Co2PtPd in P4/mmm, no. 123, +0.5% uniaxial deformation along [001]
functional: PBEsol+DMFT
maximum long-time d-shell magnetic moment in the paramagnetic phase: 1.797 μ_B
maximum instantaneous local moment of a d shell: 1.941 μ_B

CoRhAl in F-43m, no. 216, at the lattice parameters of CoCuAl
functional: PBEsol+DMFT
maximum long-time d-shell magnetic moment in the paramagnetic phase: 1.113 μ_B
maximum instantaneous local moment of a d shell: 1.711 μ_B
quasiparticle mass enhancement factor m*/mb: 2.563

Co3PtNi2 in I41/amd, no. 141, +2.4% isotropic strain within the (001) plane
functional: PBEsol+DMFT
maximum long-time d-shell magnetic moment in the paramagnetic phase: 1.266 μ_B
maximum instantaneous local moment of a d shell: 1.763 μ_B
quasiparticle mass enhancement factor m*/mb: 3.140

CoIn2TiO6 in R3, no. 146
functional: PBEsol+DMFT
maximum long-time d-shell magnetic moment in the paramagnetic phase: 2.856 μ_B
maximum instantaneous local moment of a d shell: 2.884 μ_B

Zr2Al3Ni in R-3m, no. 166
functional: PBEsol+DMFT
maximum long-time d-shell magnetic moment in the paramagnetic phase: 0.087 μ_B
maximum instantaneous local moment of a d shell: 1.023 μ_B
quasiparticle mass enhancement factor m*/mb: 1.063

MnGa4 in Im-3m
functional: PBEsol+DMFT
maximum long-time d-shell magnetic moment in the paramagnetic phase: 0.651 μ_B
maximum instantaneous local moment of a d shell: 1.992 μ_B
quasiparticle mass enhancement factor m*/mb: 1.685

MnPt4Co5 in P4/m, no. 83
functional: PBEsol+DMFT
maximum long-time d-shell magnetic moment in the paramagnetic phase: 3.353 μ_B
maximum instantaneous local moment of a d shell: 3.572 μ_B

LaCoAl6 in P4/mmm, no. 123
functional: PBEsol+DMFT
maximum long-time d-shell magnetic moment in the paramagnetic phase: 0.136 μ_B
maximum instantaneous local moment of a d shell: 1.308 μ_B
quasiparticle mass enhancement factor m*/mb: 1.121

ScTiAg4 in P4/mmm, no. 123
functional: PBEsol+DMFT
maximum long-time d-shell magnetic moment in the paramagnetic phase: 0.558 μ_B
maximum instantaneous local moment of a d shell: 1.756 μ_B
quasiparticle mass enhancement factor m*/mb: 1.568

Ru2Co2Ni in I4mm, no. 107
functional: PBEsol+DMFT
maximum long-time d-shell magnetic moment in the paramagnetic phase: 0.457 μ_B
maximum instantaneous local moment of a d shell: 1.573 μ_B
quasiparticle mass enhancement factor m*/mb: 1.597

Tl2MnSnTe4 in I-42m, no. 121, +1% isotropic strain within the (001) plane
functional: PBEsol+DMFT
maximum long-time d-shell magnetic moment in the paramagnetic phase: 4.799 μ_B
maximum instantaneous local moment of a d shell: 4.821 μ_B

ScNb3C2P2 in P3m1, no. 156
functional: PBEsol+DMFT
maximum long-time d-shell magnetic moment in the paramagnetic phase: 0.086 μ_B
maximum instantaneous local moment of a d shell: 1.686 μ_B
quasiparticle mass enhancement factor m*/mb: 1.062

Ti3ZnN2 in P63/mmc, no. 194
functional: PBEsol+DMFT
maximum long-time d-shell magnetic moment in the paramagnetic phase: 0.129 μ_B
maximum instantaneous local moment of a d shell: 1.544 μ_B
quasiparticle mass enhancement factor m*/mb: 1.193

Sc2MnNi3 in Cmmm, no. 65, -0.8% uniaxial deformation along [001]
functional: PBEsol+DMFT
maximum long-time d-shell magnetic moment in the paramagnetic phase: 3.427 μ_B
maximum instantaneous local moment of a d shell: 3.594 μ_B

V8Co in I4/mmm, no. 139
functional: PBEsol+DMFT
maximum long-time d-shell magnetic moment in the paramagnetic phase: 0.243 μ_B
maximum instantaneous local moment of a d shell: 1.906 μ_B
quasiparticle mass enhancement factor m*/mb: 1.304

PtNi2In4 in R-3m, no. 166, -1.5% uniaxial deformation along [0001]
functional: PBEsol+DMFT
maximum long-time d-shell magnetic moment in the paramagnetic phase: 0.062 μ_B
maximum instantaneous local moment of a d shell: 0.964 μ_B
quasiparticle mass enhancement factor m*/mb: 1.169

Ba3SrCo2O9 in P-3m1, no. 164
functional: PBEsol+DMFT
maximum long-time d-shell magnetic moment in the paramagnetic phase: 1.911 μ_B
maximum instantaneous local moment of a d shell: 2.290 μ_B

HfIrFeB2 in I-4m2, no. 119
functional: PBEsol+DMFT
maximum long-time d-shell magnetic moment in the paramagnetic phase: 0.462 μ_B
maximum instantaneous local moment of a d shell: 1.795 μ_B
quasiparticle mass enhancement factor m*/mb: 1.376

Co4PtRh3 in R3m, no. 160
functional: PBEsol+DMFT
maximum long-time d-shell magnetic moment in the paramagnetic phase: 0.980 μ_B
maximum instantaneous local moment of a d shell: 1.692 μ_B
quasiparticle mass enhancement factor m*/mb: 2.091

Ni2Co3Pd2 in C2/m, no. 12
functional: PBEsol+DMFT
maximum long-time d-shell magnetic moment in the paramagnetic phase: 1.594 μ_B
maximum instantaneous local moment of a d shell: 1.873 μ_B
quasiparticle mass enhancement factor m*/mb: 3.960

BaPd4O8 in R-3m, no. 166, at the lattice parameters of BaNi4O8
functional: PBEsol+DMFT
remark: doubtful: a control may not isolate what it is meant to, or may not be quite as described
maximum long-time d-shell magnetic moment in the paramagnetic phase: 0.438 μ_B
maximum instantaneous local moment of a d shell: 1.149 μ_B

CrAu2Ni in I-4m2, no. 119, -3.6% uniaxial deformation along [110], cell otherwise fixed
functional: PBEsol+DMFT
maximum long-time d-shell magnetic moment in the paramagnetic phase: 4.012 μ_B
maximum instantaneous local moment of a d shell: 4.150 μ_B

SrRhO6I in P312, no. 149
functional: PBEsol+DMFT
maximum long-time d-shell magnetic moment in the paramagnetic phase: 0.000 μ_B
maximum instantaneous local moment of a d shell: 1.032 μ_B

Rb2CuVCl6 in P-3m1
functional: PBEsol+DMFT
maximum long-time d-shell magnetic moment in the paramagnetic phase: 2.965 μ_B
maximum instantaneous local moment of a d shell: 3.092 μ_B